formula & space group & case & method & remark & result \\
\hline
TaC & Fm-3m & dissolved Li, rich limits set by the pure elements or spontaneous vacancies, ignoring other compounds & RPBE on r2SCAN geometries & the same calculation in r2SCAN missed its lab check; may not be converged with the cell's size; this route is in doubt & activation energy for Ta-vacancy-mediated diffusion at equilibrium under Ta-rich conditions, referenced to the most stable site 7.23 eV; equilibrium Ea for Ta-vacancy-assisted diffusion from the ground-state site, C-rich 6.82 eV \\
TaN (tantalum nitride) & P6̄m2 & W in solid solution, chemical potentials bounded by the elemental phases or spontaneous vacancy formation, competing compounds not considered & RPBE on r2SCAN geometries & the same calculation in r2SCAN missed its lab check & activation energy for Ta-vacancy-mediated diffusion at equilibrium under Ta-rich conditions, referenced to the most stable site 6.44 eV; equilibrium Ea for Ta-vacancy-assisted diffusion from the ground-state site, N-rich 4.55 eV \\
Ta₂N (ditantalum nitride) & P3̄1m & Ag in solid solution, chemical potentials bounded by the elemental phases or spontaneous vacancy formation, competing compounds not considered & PBEsol on r2SCAN geometries & the same calculation in r2SCAN missed its lab check & activation energy for Ta-vacancy-mediated diffusion at equilibrium under Ta-rich conditions, referenced to the most stable site 6.44 eV; equilibrium Ea for Ta-vacancy-assisted diffusion from the ground-state site, N-rich 4.85 eV \\
Ta₂C (tantalum hemicarbide) & P3̄m1 & Cu in solid solution, chemical potentials bounded by the elemental phases or spontaneous vacancy formation, competing compounds not considered & optB86b-vdW on r2SCAN geometries & the same calculation in r2SCAN missed its lab check & activation energy for Ta-vacancy-mediated diffusion at equilibrium under Ta-rich conditions, referenced to the most stable site 7.66 eV; equilibrium Ea for Ta-vacancy-assisted diffusion from the ground-state site, C-rich 6.67 eV \\